Simulation summary

[r2SCAN+rVV10] CsSmZnTe₃ (Cmcm), (011) slab, top layer Zn, then 2 Te: specific surface energy = 0.40 J m-2
[r2SCAN] BiGaF6 (R-3), (11-20) surface, ending in F over 2 F: specific surface energy = 0.50 J m-2
[r2SCAN] hocartite (Ag₂FeSnS₄), (001) slab, top layer a half-occupied layer of Ag, then 2 S, pattern: 1 of 2 that end so: specific surface energy = 0.38 J m-2
[r2SCAN] MgAl₂ (I4₁/amd), (101) slab, top layer Mg, then Al, Mg and Al: specific surface energy = 0.94 J m-2
[r2SCAN] Mg4Ni (I4/m), (100) surface, ending in Mg over Mg: specific surface energy = 0.95 J m-2
[r2SCAN] PtIn2 (Fm-3m), (100) surface, ending in half a plane of Pt over 2 In: specific surface energy = 1.26 J m-2
[r2SCAN] Sr₉In₃O₂ (P3̄m1), (101̄0) slab, top layer a half-occupied layer of Sr, then Sr: specific surface energy = 0.53 J m-2
[r2SCAN+U] RbMnCl3·2H2O (P-1), (001) surface, ending in H over Cl: specific surface energy = 0.16 J m-2